## Ga2Cu2SeS3 (C2)
strained cells' levels (r²SCAN, without spin-orbit coupling) results
deformation potential E_def of the valence band: 1.7 eV

## InSI (P2_1/c)
HSE results
remark: without LO-TO splitting
maximum zone-center phonon frequency (no LO-TO splitting): 338 cm^-1

## Fe2Ba3TeO9 (P6_3mc)
r²SCAN+U with the gap of HSE06, with independent particles results
248 nm k value of the film: 0.76
Re(ñ) of the film at 248 nm: 2.46

## Ag2S3 (silver sulfide) (Fdd2)
HSE results
remark: relaxed again to a c axis 16% longer than its try's
ω_max(Γ) in HSE06 without LO-TO splitting: 486 cm^-1
HSE06-calculated scattering efficiency S of the strongest Raman band in the 150–450 cm⁻¹ region: 477.9 10⁻⁹ per cm and steradian
sum of HSE06 scattering efficiencies of all Raman peaks from 150 to 450 cm⁻¹ excluding longitudinal optical phonons: 1048.3 10⁻⁹ per cm and steradian
area of the most intense Raman band in the 150–450 cm⁻¹ range as a percentage of the full-spectrum area (HSE06): 24 %
wavenumber of the most intense Raman band in the 150–450 cm⁻¹ region at the HSE06 level: 255 cm^-1

## BiAlO3 (bismuth aluminum oxide) (Pcca), temperature: 300, mass of: Al, mass: 69.7
Boltzmann equation in r²SCAN, with Al's mass set to 69.7 results
relative coherence contribution to the lattice thermal conductivity at 300 K (BTE, r2SCAN, one element's mass changed): 10.89 %
four-phonon contribution to the total scattering rate of heat-carrying phonons at 300 K with one element's mass modified (BTE, r2SCAN): 10.8 %
phonon mean free path at 50% cumulative lattice thermal conductivity at 300 K (BTE, r2SCAN, one element's mass changed): 13.2 nm
r2SCAN phonon thermal conductivity in the a direction at 300 K from Boltzmann transport theory with one element's mass artificially altered: 5.46 W/(m K)
κL along b at 300 K (r2SCAN, phonon BTE, modified mass for one element): 4.28 W/(m K)
lattice thermal conductivity along the c axis at 300 K (BTE, r2SCAN, one element's mass modified): 2.61 W/(m K)

## CsSb2S4 (P-1)
HSE06+D3 results
magnetization M: 0.0 Bohr magnetons per atom

## Y3Pt4Ge6 (P21/m)
r²SCAN results
E_form: -0.9 eV per atom

## YTa7O19 (P-6c2)
r²SCAN results
calculated Kane parameter Ep for the transition across the lowest direct bandgap: 0.00 eV

## Hf2ZnN (hafnium zinc nitride) (P6_3/mmc)
r²SCAN results
rigidity modulus: 95 GPa
Young modulus: 236 GPa

## double perovskite MnNiNd2O6
r²SCAN+U results
mass density: 7.23 g/cm³
decomposition energy ΔEd (compound minus competing phases): -49 meV atom⁻¹

## Ba-Ag-Ga compound BaAgGa6 (P4/mmm)
r²SCAN results
magnetization M: 0.0 Bohr magnetons per atom

## Sr4Hf3TiO12 (strontium hafnium titanium oxide) (P-1)
r²SCAN results
mass density: 7.07 g/cm³
decomposition energy ΔEd (compound minus competing phases): 12 meV atom⁻¹
cohesive energy per atom: 6.84 eV per atom

## Mn3PaO6 (manganese protactinium oxide) (P1)
r²SCAN, with HSE06's ε∞ results
low-frequency dielectric constant: 17

## Ru2La2Si2C (C2/m)
r²SCAN results
mass density: 6.76 g/cm³
decomposition energy ΔEd (compound minus competing phases): -15 meV atom⁻¹
cohesive energy per atom: 6.13 eV per atom
electronic density of states at the Fermi level N(EF): 0.38 per eV per atom

## Al2S3 (aluminum sulfide) (R-3c)
AMSET without the carriers' screening of phonons (r²SCAN's bands fitted to HSE06's, with spin-orbit coupling) results
relative contribution of polar optical phonons to hole scattering in the pure crystal at 600 K: 97 %
AMSET p-type PF_best/PF_worst at 600 K and the optimal doping for the best axis: 1.5
maximum p-type power factor along the best axis at 600 K from AMSET: 15.2 μW/(cm K²)
AMSET-predicted p-type electrical conductivity at a carrier density of 10¹⁹ cm⁻³ and T = 600 K: 12 S/cm
hole drift mobility μ computed using AMSET at a carrier density of 10¹⁹ cm⁻³ and 600 K: 7 cm2/V·s

## La2RhBr2 (lanthanum rhodium bromide) (P-3m1)
r²SCAN+D4 results
mass density: 5.72 g/cm³
decomposition energy ΔEd (compound minus competing phases): 65 meV atom⁻¹
electronic density of states at the Fermi level N(EF): 0.62 per eV per atom